Calculated properties

| Crystal | Space group | System | Theory | Remark | ΔE vs. the undeformed cell [meV atom⁻¹] | σ_uniaxial (tensile > 0) [GPa] |
|---|---|---|---|---|---|---|
| Y4Rh2Co2BC | I4/mmm | uniaxial strain ∥ [001]: -1.5% | DFT-HSE06 | doubtful | 3.789 | -4.618 |
| monoclinic zirconium dioxide | P21/c | uniaxial strain ∥ [001]: -1.5% | rigid-ion Morse (force field) | - | 1.639 | -3.038 |